Simulation summary

We ran r²SCAN on cubic ZrCaO3 and found that its ρ is 4.28 g cm⁻³ and its cohesive energy is 6.66 eV atom⁻¹. Measurements on ZrCaO3 (perovskite type, Pnma) find a density of 4.621 g/cm³ (X-ray cell volume). We ran r²SCAN on Cu6CaO6F2 (No. 166) and found that its ΔH_f is -1.20 eV atom⁻¹. When In16Te8Se15S (No. 8) is calculated with HSEsol, the V/N is 33.9 Å^3/atom. We ran r²SCAN on the (01-11) surface plane of HgGd2O4 (No. 164) and found that its γ_surf is 0.65 J/m2. We ran r²SCAN on a neutral Ag monovacancy (V(Ag)) in Ag2SiS3 (No. 36) (Ag-rich limit) and found that its formation enthalpy is 0.75 eV. When the (221) surface plane of Ga2V3N (No. 213) is calculated with r²SCAN, the γ_surf is 1.92 J/m2. When AlFe3Si2 (No. 123) is calculated with r²SCAN, the net magnetization is 0.00 μB per atom. When BiLaO3 (No. 161) is calculated with G0W0 with spin-orbit coupling, the computed energy band gap is 4.32 eV. We ran r²SCAN on Co3Fe3Si2 (No. 160) and found that its ρ is 7.68 g cm⁻³, its formation energy ΔE_cp relative to the most competing phases is -2 meV atom⁻¹, its cohesive energy is 5.06 eV atom⁻¹ and its total DOS at the Fermi energy is 0.18 per eV per atom. We ran r2SCAN+rVV10 on monoclinic Ga2S3 and found that its net magnetization is 0.00 μB per atom. When BiAsS3 (No. 62) is calculated with r²SCAN, the net magnetization is 0.00 μB per atom. When Ir2LaGe2 (No. 129) is calculated with r²SCAN, the V/N is 18.7 Å^3/atom. When Al5LiO8 (No. 216) is calculated with r2SCAN+rVV10, the net magnetization is 0.00 μB per atom. When the (210) surface plane of A15 Nb3Si (No. 223) is calculated with GGA-PBEsol, the γ_surf is 2.39 J/m2. We ran r²SCAN on a neutral O monovacancy (V(O)) in Ru2Y5O12 (No. 12) (O-rich limit) and found that its formation enthalpy is 3.68 eV. When Zn2GeSe4 (I-42m) is calculated with HSE06+D3, the computed energy band gap is 2.64 eV.